DFT results

crystal & space group & theory & remark & magnetization M [μB/atom] & measured \\
\hline
CaSiTeO$_{6}$ & P312 & HSE06 hybrid DFT & - & 0.00 & - \\
Pd$_{3}$Se & Cmcm & r2SCAN meta-GGA & - & 0.00 & - \\
Ba7Al16SnO32 & P3 & r2SCAN0 & - & 0.00 & - \\
CaNi$_{4}$P$_{3}$ & P4/mmm & r2SCAN+rVV10 & - & 0.00 & - \\
Hf3Ru3SnAs2 & P-62m & r2SCAN meta-GGA & - & 0.00 & - \\
Sc$_{8}$OsAu$_{2}$ & C2/m & r2SCAN meta-GGA & - & 0.00 & - \\
Cd$_{2}$ZnTe$_{3}$ & Cc & HSE06 hybrid DFT & - & 0.00 & - \\
Nb$_{2}$S & P4/nmm & r2SCAN+rVV10 & - & 0.00 & - \\
huntite-type lanthanum ferroborate & - & HSE06 hybrid DFT & - & 0.00 & - \\
Mg$_{6}$Pt$_{5}$Cu & P2/m & r2SCAN meta-GGA & - & 0.00 & - \\
PrOs$_{2}$ & P6$_{3}$/mmc & r2SCAN meta-GGA & 4f moments left out & 0.00 & saturation moment per atom 0.333 μB (0 K) \\
ZnInAlS$_{4}$ & P2$_{1}$/m & r2SCAN+rVV10 & - & 0.00 & - \\
ZrTiIr & I4mm & r2SCAN meta-GGA & - & 0.00 & - \\
Nb$_{5}$Al & Cmmm & r2SCAN+rVV10 & - & 0.00 & - \\
ScNbSb & I4/mmm & r2SCAN+rVV10 & - & 0.00 & - \\
NbRu$_{2}$Be & Fm-3m & r2SCAN meta-GGA & - & 0.00 & - \\
NaGdCoWO$_{6}$ & P2$_{1}$ & r2SCAN meta-GGA & - & 0.00 & - \\
Zn$_{16}$Ti$_{7}$SnO$_{32}$ & C2 & r2SCANh & - & 0.00 & - \\
TlMg$_{16}$Ga$_{7}$P$_{8}$N$_{32}$ & Cm & r2SCANh & - & 0.00 & - \\
ordered Ta$_{0.5}$Nb$_{0.5}$Tc & Fm-3m & r2SCAN meta-GGA & - & 0.00 & - \\
Ba7Sr8Ca(O2)16 & P1 & r2SCAN0 & - & 0.00 & - \\
CaAgAsO4 & Cmcm & r2SCANh & - & 0.00 & - \\
LuRuB$_{2}$ & Pnma & DFT (PBEsol) & - & 0.00 & - \\
Er$_{2}$MgSe$_{4}$ & Pnma & r2SCAN+rVV10 & 4f moments left out & 0.00 & - \\
LaSb$_{3}$Se$_{6}$ & P2$_{1}$/m & HSEsol & - & 0.00 & - \\
SnHgAg$_2$Te$_4$ & I$\bar{4}$2m & HSE06 hybrid DFT & - & 0.00 & - \\
AgTe3 & Im-3m & r2SCAN meta-GGA & - & 0.00 & - \\
YHf$_{3}$N$_{4}$ & P6$_{3}$/mmc & DFT (PBEsol) & - & 0.00 & - \\
C15 ZrMo$_{2}$ & Fd-3m & r2SCAN meta-GGA & - & 0.00 & - \\
anatase titanium(IV) oxide & I4$_{1}$/amd & r2SCAN meta-GGA & - & 0.00 & - \\
AuNbF$_{6}$ & R-3 & r2SCAN meta-GGA & - & 0.00 & - \\
CaScBi & P4/nmm & r2SCAN+rVV10 & - & 0.00 & - \\